gaseous IrCl(CO)2, name: dicarbonylchloroiridium by binary-encounter-Bethe (BEB) theory on G0W0 levels//ωB97X-D3(BJ) (remark: not checked against measurements) → electron-impact ionization rate coefficient (Maxwellian electrons, kT = 2 eV) 4e-16 m³/s, electron-impact ionization rate coefficient (Maxwellian electrons, kT = 3 eV) 3.2e-15 m³/s, electron-impact ionization rate coefficient (Maxwellian electrons, kT = 5 eV) 2e-14 m³/s, electron-impact ionization rate coefficient (Maxwellian electrons, kT = 10 eV) 1e-13 m³/s
α-cristobalite SiO2(101) with 4.9 single silanols per nm², band of the symmetric C-H stretch of CH2 bonded to C and N (mixed with the symmetric C-H stretch of CH3 bonded to C; one mode per cell) at the reacting site after the step O-H* + SiMe3(NEt2) → O-SiMe2(NEt2)* + CH4, 1.6 nm² cell by r²SCAN+rVV10 (remark: the product may have lower forms) → mean length of the stretching bonds 1.095 Å, Cartesian force constant between the bond's two atoms (along the bond) 29.2 eV/Å², share of the named motion in the band 62 %
second transition state in the aqueous oxidation of the Ge-Si bond of Ge(OH)F2-SiH3 (a cluster model of SiGe) by peracetic acid, 3 further explicit waters, etchant at 1 mol/L, multistep oxidation; at this point: 2 H transfers by ωB97M-V/SMD//B3LYP-D4 → intrinsic atomic orbital charge on the central Ge 0.92 e, intrinsic atomic orbital charge on the leaving Si 1.01 e
adsorbed layer of Cl atoms on Rh(100), periodic surface cell of 1.16 square nanometres by optB88-vdW//rev-vdW-DF2 → mean formation energy per adsorbate (10.3 per nm², against Cl2(g)) -1.77 eV, mean formation energy per adsorbate (13.8 per nm², against Cl2(g)) -1.08 eV
m-zirconium oxide, Sr–Ta complex (Sr_Zr–Ta_Zr), charge 0, spin 1/2, about C1 symmetry, nucleus: Zr with 7 O at 2.04 to 2.31 Å, 3.91 Å from the atom with the most spin by DD-PBE0 on HSE06 geometries (remark: this charge is never the stable one; the sign means little, as η is near 1) → quadrupole coupling eQVzz/h of ⁹¹Zr 23.3 MHz
uncoated NiAl(110) substrate, ordered monolayer of the sulfonic acid C6H6O3S (R-SO3H → RSO3* + ½ H2, R = phenyl), packing density 3.46 molecules/nm², 2 per supercell by rev-vdW-DF2 (remark: not checked against measurements) → reaction energy per molecule (from the uncoated surface and the gas, negative if favourable) -2.03 eV, reaction energy per area (from the uncoated surface and the gas, negative if favourable) -7.0 eV/nm², work function of the uncoated surface 4.91 eV
initially bare Al(111), then modified (added Cl: 10.9 per nm²), recoil ejection of AlCl from the surface, kick along the outward normal to the group fragment of 1 Al and 1 Cl as a whole with ligands that it shared with its neighbours, which has 7 Al-Al and 1 Cl-Al bonds to the surface and whose Al lies 5.66 Å below the highest atom, 0.83 nm² cell at 0 K, one trajectory after a recoil of 3.125 eV by r²SCAN molecular dynamics → largest displacement in the slab (as the fragment of 1 Al and 1 Cl comes clear) 1.08 Å
non-crystalline In-Ga oxide of metal composition In:Ga = 2:1, Ga atom (bonded to 5 O; 3.36 Å from the defect) at an O vacancy holding one H (charge +1; as H on metal; the missing O was bonded to 2 In and 1 Ga; nearest metals Ga at 1.9 Å, In at 2.3 Å, In at 2.6 Å, In at 3.2 Å and In at 3.4 Å) by LAK on r²SCAN geometries (remark: such values missed their lab check; a learned potential made the glass) → quadrupole coupling C_Q of ⁷¹Ga -12.6 MHz
gaseous WCl5(NEtMe), name: pentachloro(ethylmethylamido)tungsten by G0W0@ωB97X-D3(BJ)//ωB97X-D3(BJ) (remark: not checked against measurements) → binding energy of occupied level 13 (counted from the highest, with levels of like energy grouped) 14.7 eV, binding energy of occupied level 14 (counted from the highest, with levels of like energy grouped) 14.8 eV, binding energy of occupied level 15 (counted from the highest, with levels of like energy grouped) 15.3 eV, binding energy of occupied level 16 (counted from the highest, with levels of like energy grouped) 16.0 eV, binding energy of occupied level 17 (counted from the highest, with levels of like energy grouped) 16.8 eV, binding energy of occupied level 18 (counted from the highest, with levels of like energy grouped) 17.6 eV
Si₃Ge (P-4m2) with a substitutional N concentration of 2.5×10²⁰/cm³ (2.08% of Ge lattice sites), ordered alloy, charge-neutral dopants repeated periodically, cell at the pristine-host r2SCAN lattice, dopant site symmetry m (Cs), spin-orbit omitted by TASK on r²SCAN geometries (remark: not checked against measurements; another form is close in energy, and other methods may prefer it; one dopant per cell can't show mixed charge states) → number of free carriers per dopant in the host's bands 0.00
product-side complex on the gas-phase ligand-exchange pathway from WO₂Cl₂ + Al(C₂H₅)₃ to WO₂(C₂H₅)Cl + Al(C₂H₅)₂Cl, singlet state by PW6B95-D3(BJ)//ωB97X-D3(BJ) (remark: not checked against measurements) → enthalpy at 298 K relative to the separated reactants -196.8 kJ/mol
In dangling bond (back-bonded to two As and one O) near the HfO₂/In-terminated InAs(001) interface, interface 1 (cation-terminated upper (001) face of InAs under HfO₂), 0.2 Å into InAs by HSE06 (remark: one site in one model; one charge is only metastable; this method failed its lab check on Si and SiC; includes rebonding) → mass-weighted displacement ΔQ between the charge states (+1/-1) 19.8 amu^½ Å
non-crystalline In-Zn oxide of metal composition In:Zn = 1:2, Zn atom (bonded to 4 O; 2.42 Å from the defect) at interstitial H (charge -1; as H on metal; nearest metals Zn at 1.6 Å, In at 2.2 Å, Zn at 2.4 Å, In at 3.1 Å and Zn at 3.1 Å) by r2SCAN (remark: not checked against measurements; a learned potential made the glass; usually not the lowest form at this charge; without the cell's charged background, about 0.2 eV higher per unit of positive charge; with the core hole its sign may differ) → initial-state Zn 1s binding-energy shift (relative to its element's mean in the defect-free film) 0.12 eV, initial-state Zn 1s binding-energy shift (relative to the same atom without the defect) 0.10 eV
bare (-111) surface of monoclinic HfO₂, reaction SiMe3Cl → SiMe3* + Cl* (dissociative adsorption), 1.31 nm² simulation cell by RPBE//r²SCAN+rVV10 (remark: not checked against measurements; the product has a lower form) → reaction energy (from the separated reactants to the product) -0.59 eV
gas-phase dissociative electron attachment e⁻ + CoCp(PF3) → CoCp⁻ + PF3 by B2GP-PLYP-D3(BJ)//ωB97X-D3(BJ) (remark: not checked against measurements; a structure keeps a stray imaginary mode) → thermochemical threshold energy at 0 K 1.24 eV
O vacancy with added 2 H near the interface of amorphous SiO₂ on amorphous InGaZnO₄ (model 2), 3.2 Å into the a-InGaZnO₄ from interface 1 by HISS (remark: one site in one model; the defect moves or rebonds away from this site; a lower state of another sort isn't counted; an unsure charge correction; a lower structure may be missing; the passivant doesn't stay bonded at the defect; not checked against measurements) → binding energy (positive if bound) relative to 2 free H atoms (Fermi level at the VBM of amorphous InGaZnO4) 11.52 eV, binding energy (positive if bound) relative to 2 free H atoms (Fermi level at mid-gap of amorphous InGaZnO4) 7.97 eV